Calculated properties

Task: estimate the PBE0-D3(BJ) result for the gas-phase reaction BMe2(OiPr) → BMe2 + OiPr.
Answer: B-O bond distance to the departing ligand in the reactant complex 1.358 Å, Wiberg-Mayer bond order to the leaving group (total) 1.22, relaxed force constant of the dissociating bond 623 N/m, atoms-in-molecules (AIM) charge on the leaving ligand in the reactant -0.78 e and unrelaxed electronic dissociation energy 582 kJ mol⁻¹